r2SCAN gives bulk diffusion of sulfur in bcc molybdenum (remark: this method missed its lab check) a migration barrier of the S interstitial or interstitialcy of 0.31 eV.
PBEsol gives grain-boundary diffusion of S in the fcc Ir Σ5 (001) twist boundary (remark: the same calculation in r2SCAN missed its lab check; may depend on the cell's width) an E<sub>m</sub> of the S interstitial/interstitialcy along [-130] of 1.75 eV.